DFT results

Q: What does AM05 give for MoAs (#194)?
A: The DOS near EF (about ±0.4 eV) is 0.518 states/eV per atom.

Task: estimate the r2SCAN+rVV10 result for HfTi4Se10 (P-3m1) (at 6 GPa).
Answer: DOS near EF (about ±0.4 eV) 0.243 states/eV per atom

Q: What does PBE+D3(BJ) give for Lu2Bi2AsCl (#156) (under an applied pressure of 4 GPa)?
A: The DOS near EF (about ±0.4 eV) is 0.623 states/eV per atom.

Q: What does DFT (PBEsol) give for TaTiGe2 (#71)?
A: The DOS near EF (about ±0.4 eV) is 0.489 states/eV per atom.

Q: What does SCAN give for HfVS4 (#7)?
A: The DOS near EF (about ±0.4 eV) is 0.212 states/eV per atom, the spin polarisation near the Fermi level is 79.34 % and the maximum site-projected spin moment is 1.395 μB.

Task: estimate the DFT (PBE) result for Pd2Ag7Cu3Sn4 (Pm) (-3.6% uniaxial strain along [001], other dimensions held).
Answer: DOS near EF (about ±0.4 eV) 0.307 states/eV per atom

Task: estimate the DFT (PBEsol) result for BaHfCr2O7 (Imma).
Answer: DOS near EF (about ±0.4 eV) 0.273 states/eV per atom, spin polarisation near the Fermi level 90.74 % and maximum site-projected spin moment 1.809 μB

Task: estimate the DFT (PBE) result for Sn4S5SeTe2 (#8) (under biaxial strain of +4.5% in the (010) plane) (remark: doubtful: the average over energy may be far from the value at the Fermi level itself, and can even change the other way).
Answer: DOS near EF (about ±0.4 eV) 0.174 states/eV per atom

Task: estimate the DFT (PBEsol) result for TaRu6N7 (#148) (remark: doubtful: the average over energy may be far from the value at the Fermi level itself, and can even change the other way).
Answer: DOS near EF (about ±0.4 eV) 0.500 states/eV per atom

Task: estimate the r2SCAN meta-GGA result for WRe3S4Te4 (#160) (remark: doubtful).
Answer: DOS near EF (about ±0.4 eV) 0.250 states/eV per atom

Q: What does DFT (PBE) give for TaNbW2Si8 (#35) (ordered Cmm2 structure with 25% unlike-atom pairs)?
A: The DOS near EF (about ±0.4 eV) is 0.241 states/eV per atom.

Task: estimate the DFT-LDA result for NbW3S8 (#187) (remark: doubtful).
Answer: DOS near EF (about ±0.4 eV) 0.187 states/eV per atom

Task: estimate the optB86b-vdW result for VPt3Se8 (P-3m1) (+2% uniaxial strain along [1-100], other dimensions held).
Answer: DOS near EF (about ±0.4 eV) 0.394 states/eV per atom, spin polarisation near the Fermi level 42.23 % and maximum site-projected spin moment 1.628 μB

Q: What does r2SCAN meta-GGA give for Li3Ga3NbO8 (R-3m) (remark: doubtful)?
A: The DOS near EF (about ±0.4 eV) is 0.253 states/eV per atom.

Task: estimate the revTPSS result for Sn6C5Ge (#156) (under an applied pressure of 2 GPa).
Answer: DOS near EF (about ±0.4 eV) 0.153 states/eV per atom

Task: estimate the DFT (PBE) result for Al4NbC4 (#164).
Answer: DOS near EF (about ±0.4 eV) 0.137 states/eV per atom

Task: estimate the PBE+D3(BJ) result for VWMo2S8 (#187).
Answer: DOS near EF (about ±0.4 eV) 0.154 states/eV per atom, spin polarisation near the Fermi level -23.48 % and maximum site-projected spin moment 0.718 μB

Q: What does LDA (VWN) give for TaB2 (#194) (remark: doubtful)?
A: The DOS near EF (about ±0.4 eV) is 0.096 states/eV per atom.

Task: estimate the r2SCAN meta-GGA result for BaW6O18 (P6mm) (+1.5% biaxial strain in the (0001) plane).
Answer: DOS near EF (about ±0.4 eV) 0.169 states/eV per atom

Q: What does PBE+D3(BJ) give for In5GaSbBi5 (#25) (+2% strain along the [010] axis, no transverse cell relaxation)?
A: The DOS near EF (about ±0.4 eV) is 0.378 states/eV per atom, the energy difference ΔE with respect to the unstrained lattice is 2.412 meV/atom and the uniaxial stress σ (positive in tension) is 1.400 GPa.

Task: estimate the r2SCAN meta-GGA result for ZnGa4 (#68) (remark: doubtful).
Answer: DOS near EF (about ±0.4 eV) 0.334 states/eV per atom

Task: estimate the DFT (PBE) result for Fe6Co5Ni (#65) (under biaxial strain of -1% in the (100) plane).
Answer: DOS near EF (about ±0.4 eV) 0.860 states/eV per atom, spin polarisation near the Fermi level -65.18 %, maximum site-projected spin moment 2.768 μB, energy difference ΔE with respect to the unstrained lattice 1.470 meV/atom and mean in-plane stress σ∥ (positive = tensile) -1.768 GPa

Task: estimate the DFT (PBE) result for HfZrAs4 (#31) (under biaxial strain of -1.5% in the (100) plane).
Answer: DOS near EF (about ±0.4 eV) 0.171 states/eV per atom

Task: estimate the PW91 result for Cr2WHfN4 (#156) (remark: doubtful).
Answer: DOS near EF (about ±0.4 eV) 0.524 states/eV per atom

Q: What does PBE+D3(BJ) give for W2Sn2S3Se5 (P3m1) (at 6 GPa)?
A: The DOS near EF (about ±0.4 eV) is 0.292 states/eV per atom.

Q: What does r2SCAN meta-GGA give for Zr4Hf3N7 (#12) ((001) biaxial strain, ε∥ = +3%, ε⊥ = 0)?
A: The DOS near EF (about ±0.4 eV) is 0.303 states/eV per atom, the energy difference ΔE with respect to the unstrained lattice is 38.78 meV/atom and the mean in-plane stress σ∥ (positive = tensile) is 16.66 GPa.

Task: estimate the DFT (PBEsol) result for violarite (FeNi2S4) (Fd-3m) (+0.75% biaxial strain in the (111) plane).
Answer: DOS near EF (about ±0.4 eV) 0.552 states/eV per atom, energy difference ΔE with respect to the unstrained lattice 0.940 meV/atom and mean in-plane stress σ∥ (positive = tensile) 1.449 GPa

Task: estimate the DFT (PBE) result for InBiSe (#156).
Answer: DOS near EF (about ±0.4 eV) 0.528 states/eV per atom

Q: What does PBE+D3(BJ) give for W3VS8 (#25) (uniaxial strain ∥ [100]: -1.6%)?
A: The DOS near EF (about ±0.4 eV) is 0.237 states/eV per atom, the energy difference ΔE with respect to the unstrained lattice is 3.308 meV/atom and the uniaxial stress σ (positive in tension) is -3.853 GPa.

Task: estimate the DFT-LDA result for PtSb2 (#205) (keeping the AuSb2 lattice).
Answer: DOS near EF (about ±0.4 eV) 0.242 states/eV per atom

Task: estimate the DFT (PBE) result for hP12-WB2 (#194) (under biaxial strain of -2.4% in the (10-10) plane).
Answer: DOS near EF (about ±0.4 eV) 0.260 states/eV per atom, energy difference ΔE with respect to the unstrained lattice 26.74 meV/atom and mean in-plane stress σ∥ (positive = tensile) -19.72 GPa

Task: estimate the DFT (PBE) result for YSc2N3 (#164) (under biaxial strain of +1% in the (0001) plane).
Answer: DOS near EF (about ±0.4 eV) 0.037 states/eV per atom